Calculated properties

compound; space group; functional; remark; result
RbFeRu2O8; C2/m; r2SCAN; -; "mean local plus induced spin moment per Fe atom 4.1 Bohr magnetons; mean local plus induced spin moment per Ru atom 1.55 Bohr magnetons"
KCoZrS3 (potassium cobalt zirconium sulfide); P2_1/m; r2SCAN; With all its spins parallel, the crystal lies 32 meV per spin above this order in r2SCAN, which is far less than in the model. So its spins don't follow the model, and none of these values can be relied on; mean local plus induced spin moment per Co atom 1.79 Bohr magnetons
TlAgFe2Cl8; R-3; r2SCAN+U+rVV10; -; mean local plus induced spin moment per Fe atom 5 Bohr magnetons
Sr2FeAuO6; C2/m; r2SCAN; -; mean local plus induced spin moment per Fe atom 4.71 Bohr magnetons
CaTiO(PO4); C2/c; r2SCAN+U; -; mean local plus induced spin moment per Ti atom 1 Bohr magnetons
beta-MnO2; -; r2SCAN; -; mean local plus induced spin moment per Mn atom 2.87 Bohr magnetons
Ni2Pd3O8 (nickel palladium oxide); C2/m; r2SCAN+U; -; mean local plus induced spin moment per Ni atom 2 Bohr magnetons
SrFeIO6; P312; r2SCAN; -; mean local plus induced spin moment per Fe atom 5 Bohr magnetons
Ag2IrO4; C2/m; r2SCAN; -; mean local plus induced spin moment per Ir atom 0.82 Bohr magnetons
V2MoSe6 (vanadium molybdenum selenide); C2/m; r2SCAN; -; mean local plus induced spin moment per V atom 0.55 Bohr magnetons
CrMoO4 (chromium molybdenum oxide); I4_1md; r2SCAN+U; -; "mean local plus induced spin moment per Cr atom 3 Bohr magnetons; mean local plus induced spin moment per Mo atom 1 Bohr magnetons"
Sc-Cr-Ru compound Sc2CrRu3; P6_3/mmc; r2SCAN; With all its spins parallel, the crystal lies 114 meV per spin above this order in r2SCAN, which is far more than in the model. So its spins don't follow the model, and none of these values can be relied on; mean local plus induced spin moment per Cr atom 6.35 Bohr magnetons
Sn2MoF8 (tin molybdenum fluoride); P-1; r2SCAN+U+rVV10; -; mean local plus induced spin moment per Mo atom 2 Bohr magnetons
Ca2MgIrO6; C2/m; r2SCAN; -; mean local plus induced spin moment per Ir atom 2.79 Bohr magnetons
LaMnCoP2; I-4m2; r2SCAN; -; "mean local plus induced spin moment per Mn atom 3.03 Bohr magnetons; mean local plus induced spin moment per Co atom 1.23 Bohr magnetons"
Sr6MnO8 (strontium manganese oxide); Fm-3m; r2SCAN+U; -; mean local plus induced spin moment per Mn atom 3 Bohr magnetons